We ran PBE on monoclinic Ti2MoWC2N2 (#6) and found that its electronic DOS in a window of about ±0.4 eV centered on the Fermi energy is 0.329 states/eV per atom, its spin polarization ratio near the Fermi energy is -2.26 %, its maximum atom-resolved spin moment is 0.573 μ_B and its energy relative to the composition-weighted average of TiWCN and TiMoCN in their P3m1 forms is -0.944 meV atom⁻¹. We ran GFN1-xTB (tight binding) on a neutral Si vacancy (site 2 of 5) in CSi7 (Amm2) (32-atom cell) and found that its electronic DOS in a window of about ±0.4 eV centered on the Fermi energy is 0.246 states/eV per atom. We ran WC on a F_H center (14-fold site) in tetragonal La2H5 (#141) (10% F) and found that its electronic DOS in a window of about ±0.4 eV centered on the Fermi energy is 0.177 states/eV per atom. When an In_Cu center in tetragonal CuSnO2 (#99) (1 in 8) is calculated with PBE+D3(BJ), the electronic DOS in a window of about ±0.4 eV centered on the Fermi energy is 0.277 states/eV per atom. When a C_O center in anti-ThCr2Si2-type La2BiO2 (25% C) is calculated with r2SCAN, the electronic DOS in a window of about ±0.4 eV centered on the Fermi energy is 0.498 states/eV per atom. We ran PBEsol on a Zr_Nb center in trigonal NbSi2 (#151) (1 in 9) and found that its electronic DOS in a window of about ±0.4 eV centered on the Fermi energy is 0.311 states/eV per atom. We ran PBEsol on Mn substituting for Ti in TiPd2Zn (P4/mmm) (12.5% Mn) and found that its electronic DOS in a window of about ±0.4 eV centered on the Fermi energy is 0.764 states/eV per atom, its spin polarization ratio near the Fermi energy is -3.07 %, its net spin magnetic moment per cell is 4.179 μ_B and its maximum atom-resolved spin moment is 3.833 μ_B. We ran PBEsol on a neutral Cu_Ti center (next to 8 Al and 4 Ti) in tetragonal Ti2CuAl (#123) (32-atom cell) and found that its electronic DOS in a window of about ±0.4 eV centered on the Fermi energy is 0.991 states/eV per atom. When Fe substituting for Ni in CoNi2Si6 (P-3m1) (25% Fe) is calculated with PBEsol, the electronic DOS in a window of about ±0.4 eV centered on the Fermi energy is 0.272 states/eV per atom. We ran PW91 on rhombohedral ordered LiMg0.75Cd0.25 (#166) and found that its electronic DOS in a window of about ±0.4 eV centered on the Fermi energy is 0.367 states/eV per atom. We ran PBE on an Al_Ni center (next to 3 As and 3 Se) in rhombohedral Ni4As3Se5 (#146) (1 in 8) and found that its electronic DOS in a window of about ±0.4 eV centered on the Fermi energy is 0.490 states/eV per atom. When a Ga_Al center (next to 8 Al, 1 Nb and 3 Ti) in monoclinic TiNbAl6 (#12) (1 in 18) is calculated with r2SCAN, the electronic DOS in a window of about ±0.4 eV centered on the Fermi energy is 0.300 states/eV per atom. When a neutral Re-on-Si antisite (6-fold site) in TiReSi (P-62m) (27-atom cell) is calculated with PBE, the electronic DOS in a window of about ±0.4 eV centered on the Fermi energy is 0.391 states/eV per atom. When a neutral Cu vacancy in WMoCuAl5 (P4/mmm) (32-atom cell) is calculated with r2SCAN+rVV10, the electronic DOS in a window of about ±0.4 eV centered on the Fermi energy is 0.155 states/eV per atom. When a neutral Va_N center (next to 6 Zr) in rhombohedral Hf2Zr2CN3 (#166) (32-atom cell) is calculated with optB88-vdW, the electronic DOS in a window of about ±0.4 eV centered on the Fermi energy is 0.280 states/eV per atom. We ran rev-vdW-DF2 on an Al_Sn center (site 3 of 3) in tetragonal CuSn3O4 (#99) (16.7% Al) and found that its electronic DOS in a window of about ±0.4 eV centered on the Fermi energy is 0.097 states/eV per atom. We ran LDA on hexagonal NbWS2Te2 (#187) and found that its electronic DOS in a window of about ±0.4 eV centered on the Fermi energy is 0.514 states/eV per atom. We ran AM05 on a neutral C_i center in cubic Pt3Cd (#221) (32-atom cell) and found that its electronic DOS in a window of about ±0.4 eV centered on the Fermi energy is 0.773 states/eV per atom. We ran LDA on a neutral Va_Ge center (4-fold site) in tetragonal CaBe2Ge2 (#129) (30-atom cell) and found that its electronic DOS in a window of about ±0.4 eV centered on the Fermi energy is 0.158 states/eV per atom. We ran PBEsol on a Sb_Sn center in rhombohedral ordered Sn0.5Ge0.5 (#166) (1 in 14) and found that its electronic DOS in a window of about ±0.4 eV centered on the Fermi energy is 0.197 states/eV per atom. We ran PBEsol on trigonal GeSi5C5Sn (#156) and found that its electronic DOS in a window of about ±0.4 eV centered on the Fermi energy is 0.121 states/eV per atom. When a neutral C vacancy (site 2 of 2) in Ti4C3N (R-3m) (32-atom cell) is calculated with PBE, the electronic DOS in a window of about ±0.4 eV centered on the Fermi energy is 0.278 states/eV per atom. When monoclinic LiAg3Se2 (#12) is calculated with PBE+D3 (remark: doubtful), the electronic DOS in a window of about ±0.4 eV centered on the Fermi energy is 0.048 states/eV per atom. We ran MS2 on a neutral Va_Ti center in AlB2-type TiB2 (#191) (24-atom cell) and found that its electronic DOS in a window of about ±0.4 eV centered on the Fermi energy is 0.183 states/eV per atom. We ran PBE on an Au_Ni center (site 2 of 2) in orthorhombic Ni2Si (#62) (12.5% Au) and found that its electronic DOS in a window of about ±0.4 eV centered on the Fermi energy is 0.426 states/eV per atom. We ran vdW-DF2 on a Te_Se center (next to 3 Ta) in hexagonal TaMoSe4 (#187) (1 in 16) (remark: doubtful) and found that its electronic DOS in a window of about ±0.4 eV centered on the Fermi energy is 0.334 states/eV per atom. We ran LAK on trigonal Sn2Si4C5Ge (#156) and found that its electronic DOS in a window of about ±0.4 eV centered on the Fermi energy is 0.097 states/eV per atom. When a B_C center in trigonal GeSiCSn (#156) (under -3% of biaxial strain in the (0001) plane (on the ordered crystal's own axes), 25% B) is calculated with PBEsol, the electronic DOS in a window of about ±0.4 eV centered on the Fermi energy is 0.104 states/eV per atom. When monoclinic TiSn3S4Te4 (#12) is calculated with LDA, the electronic DOS in a window of about ±0.4 eV centered on the Fermi energy is 0.441 states/eV per atom. When C15 Mg2La (#227) is calculated with r2SCAN, the electronic DOS in a window of about ±0.4 eV centered on the Fermi energy is 0.877 states/eV per atom. We ran PBE on W2MoS3O6 (Cmmm) and found that its electronic DOS in a window of about ±0.4 eV centered on the Fermi energy is 0.351 states/eV per atom. When a B_N center (site 4 of 4) in hexagonal ordered W0.125Mo0.875N (#187) (12.5% B) is calculated with PBEsol (remark: doubtful: the average over energy may be far from the value at the Fermi level itself, and can even change the other way), the electronic DOS in a window of about ±0.4 eV centered on the Fermi energy is 0.363 states/eV per atom.